DFT results

* CaCdPH [P6₃mc]: DFT (PBEsol) theoretical direct band gap 1.455 eV
* FeNbF₆ [Fm3̄m], pressurized to 1.5 GPa: r2SCAN meta-GGA largest local spin magnetic moment μ_spin 3.693 μB